{"compound": "Na2BaMo2O8", "space_group": "C2/c", "method": "r²SCAN", "density [g/cm³]": 3.36, "energy above competing phases [meV/atom]": 59, "cohesive energy [eV/atom]": 5.36}
{"compound": "ZrNb2WO10", "space_group": "P1, triclinic", "method": "r²SCAN", "density [g/cm³]": 5.54, "energy above competing phases [meV/atom]": 77, "cohesive energy [eV/atom]": 6.76}